unsupported 6-cation-layer ZrO2 (001) slab cleaved from the tetragonal P42/nmc phase, indexed on a 3.6 × 3.6 × 5.2 Å cell, with 1 × (O replaced by 2 F) on each face per 26 Å² cell
functional: r²SCAN+rVV10
remark: not checked against measurements; the film left that phase as it relaxed, and what it became depends on the search
excess energy per surface area (mean of both faces, relative to the crystal and free HF and H2O at 0 K): -0.064 J/m²
energy relative to the bulk monoclinic (P21/c) phase and free HF and H2O at 0 K: 43.6 meV per cation